LDA predicts that the (001) face of VMo₂ (space group C2/m) (8.7 Å film) has a work function of 5.05 eV.

HSE06 gives the (10-10) face of CaAg₂In (space group P6₃/mmc) (4.1 Å film) (remark: doubtful) a work function of 3.22 eV.

HSE06 predicts that the (001) face of PdBiAs (space group P2₁3) (9.5 Å film) has a work function of 4.53 eV.

PBEsol predicts that the (010) surface of WInO4 (space group Cmmm) (3.5 Å film) has a work function of 4.37 eV.

r2SCAN gives the (101) surface of La5Zn4Al (space group P4/mmm) (10.9 Å film) a work function of 3.12 eV.

PBEsol gives the (100) face of AuGa (space group Pnma) (12.1 Å film) a work function of 4.58 eV.

HSEsol predicts that the (101) face of Ti₃Cu₂ (space group I4/mmm) (12.0 Å film) has a work function of 3.66 eV.

HSE06 gives the (100) face of Ba₂Sr₃Ca₄ (space group C2/m) (8.3 Å film) a work function of 2.57 eV.

LDA gives the (001) face of Cu₂ZrTe₃ (space group C2/m) (14.3 Å film) a work function of 4.47 eV.

r2SCAN+SOC predicts that the (110) face of Zr₂AuZn (space group P4/mmm) (6.6 Å film) has a work function of 3.84 eV.

LDA predicts that a two-dimensional crystal of GeSeTe (space group P3m1) (3 layers) (remark: doubtful) has a work function of 5.22 eV.

BEEF-vdW gives the (110) surface of Ni3Sn2Sb (space group Cmcm) (11.8 Å film) a work function of 4.72 eV.

r2SCAN predicts that the (110) face of Y₃PdZn₂ (space group P4/mmm) (5.0 Å film) has a work function of 3.20 eV.

r2SCAN+SOC gives the (001) face of Ta₂WMo₈ (space group C2/m) (6.8 Å film) a work function of 3.71 eV.

PBEsol predicts that the (101) face of Zr₄RuRh (space group P4/mmm) (12.5 Å film) has a work function of 3.11 eV.

PBEsol predicts that the (111) face of Nb₂Ru₆B (space group Fm-3m) (4.5 Å film) has a work function of 5.07 eV.

r2SCAN predicts that a neutral S monovacancy (V_{S}) (next to 3 Zr) in a sheet of Zr₃TiS₈ (36-atom cell) (remark: doubtful: the run may have ended in a false, metastable or unconverged electronic or spin state) has a work function of 5.29 eV.

r2SCAN predicts that the (110) face of Y₄TaN₅ (space group I4) (10.5 Å film) has a work function of 2.58 eV.

LDA gives the (100) face of Ti₂TaW₂Mo₄ (space group C2/m) (19.1 Å film) a work function of 4.07 eV.

r2SCAN gives a (001) surface slab of IrRh₂ (about 11 Å thick, with Pt for the outermost Ir) a work function of 5.40 eV.

vdW-DF predicts that the (10-10) surface of ScCuGe (space group P-62m) (16.7 Å film) has a work function of 2.83 eV.

PBEsol gives the (100) face of Ni₂HfGe₂ (space group I4/mmm) (5.7 Å film) a work function of 4.60 eV.

HSE06 predicts that the (001) face of PdAgF₄ (space group P2₁/c) (5.6 Å film) has a work function of 7.79 eV.

PBEsol predicts that the (110) surface of TiNbWAl (space group P4mm) (11.5 Å film) has a work function of 4.72 eV.